Calculated properties

At the GGA-PBEsol level, the TiPdSi2(100) surface (space group Pmn21) (film thickness 3.9 Å) shows a specific surface energy of 1.5 J m⁻².

According to CHGNet 0.3.0 (machine-learned potential), the (001) surface of rutile MoO2 (space group P42/mnm) (4.8 Å film) has a specific surface energy of 1.2 J m⁻².

According to MACE-MPA-0 (machine-learned potential), the (10-10) surface of CoCu (space group P-3m1) (8.6 Å film) has a specific surface energy of 1.8 J m⁻².

At the PBEsol+D3(BJ) level, the (100) surface of Ga3NAs2 (space group Imm2) (7.6 Å film) (remark: doubtful: it includes the strain energy of another functional's geometry) shows a specific surface energy of 0.9 J m⁻².